Computed values

rev-vdW-DF2 predicts that the band of the C-C stretch of CH3 bonded to C (mixed with the rock of CH3 bonded to C; the higher in wavenumber of 2 such; one mode per cell) at the reacting site after the step O-HfCl3* + iPrOH → O-HfCl2(OiPr)* + HCl (earlier: HfCl4 binds at O-H and loses Cl as HCl) on hydroxylated α-cristobalite SiO₂(101) (single silanols, 4.9 OH/nm²) (1.6 nm² supercell) (remark: not checked against measurements; the product may have lower forms) has an infrared band strength per cell for out-of-plane polarisation of 2.3 km/mol.